Sr₃Ni₄Zn₂ (C2/m) by r²SCAN -> density of states at the Fermi level 0.51 per eV per atom